Computed values

Compound, Space group, Case, Method, Remark, Result
MgPdAu₆, "I4/mmm, tetragonal", -, EAM (force field), -, Hill shear modulus 28.13 GPa; Young's modulus E in the Hill approximation 79.29 GPa; elastic stiffness c11 162.8 GPa; elastic stiffness c12 135.9 GPa; elastic stiffness c13 136.4 GPa; elastic stiffness c33 166.8 GPa
SeS₇, "P1, triclinic", -, rev-vdW-DF2, -, directionally averaged hole effective mass (harmonic mean) 1.067 mₑ; alloy formation energy referenced to the C2221 phases of selenium and sulfur 9.154 meV per atom
hcp aluminum, "P6₃/mmc, hexagonal", -, DFT-r2SCAN, -, unit cell dimension a 2.819 Å; c lattice constant 4.636 Å
FeSi-type PtAl, -, "manganese at the platinum position, 1 in 16", DFT-PBEsol, -, energy of substitution 2.10 eV
SrMg₅O₆, "C2/m, monoclinic", -, DFT-PBEsol, -, average electron effective mass 0.32 mₑ
GaAlBN₃, "Cmc2₁, orthorhombic", "neutral nitrogen self-interstitial, 24-atom cell", EV93, -, calculated max. energy gap near EF 2.535 eV; calculated E_gap (HOMO-LUMO) 0.567 eV
MgHf₂S₄, "C2/m, monoclinic", "(001) surface plane, 16.4 Å film", DFT-HSE06, -, workfunction 5.08 eV
Zn3InAlSe6, R3, "neutral Zn vacancy, 33-atom cell, from the pure elements", PET-OMat-S+D3(BJ) (machine-learned potential), -, ΔEf 2.21 eV
YNiZn₄, "P-6m2, hexagonal", -, DFT-PBEsol, -, formation energy from the elements -0.37 eV atom⁻¹
ordered Mg₀.₁₂₅Cd₀.₈₇₅Se₀.₇₅Te₀.₂₅, "C2, monoclinic", -, DFT-r2SCAN, -, calculated max. energy gap near EF 1.144 eV; calculated E_gap (HOMO-LUMO) 1.144 eV
CaPt₂In, "P6₃/mmc, hexagonal", "(10-10) surface plane, 7.9 Å film", rev-vdW-DF2, doubtful, "near-Fermi-level density of states (DOS, window half-width ≈ 0.2 eV) 0.467 states/eV per atom"
Mg4LaCu, P-62m, "Ca substituting for Mg (next to 2 Cu, 2 La and 8 Mg), 1 in 24", DFT-PBEsol, -, "near-Fermi-level density of states (DOS, window half-width ≈ 0.4 eV) 0.653 states/eV per atom"